crystal  space group  functional  remark  Fermi surface area summed over both spins [Å⁻²]  mean Fermi velocity [×10⁵ m/s]  density of states at the Fermi level [states/(eV atom)]
rock-salt TiN  Fm-3m  r2SCAN (VASP)  not checked against measurements  50.8  7.58  0.407